Computed values

mBJ predicts that N_O (site 2 of 4) in NbTaY₂O₈ (No. 5) (N doping level: 6.25%) has a total spin magnetic moment of the cell of 1 μB and a maximum atom-resolved spin moment of 0.570 μB.
PBE predicts that the Nb₂Zr (0 1 0) surface (No. 69) (14.8 Å thick) has a WF of 4.28 eV.
HSE06@PBE gives Va_O (q = 0) (10-fold site) in ZrHf₃O₈ (No. 121) (supercell size: 24 atoms) a computed largest spacing between adjacent energy levels near the Fermi level of 3.405 eV and a computed energy separation between the highest filled and lowest empty states of 1.925 eV.
LDA gives the (101) surface of Zr2Al (I4/mcm) (4.2 Å film) (remark: doubtful: it includes the strain energy of another functional's geometry) an E_surf of 1.90 J m⁻².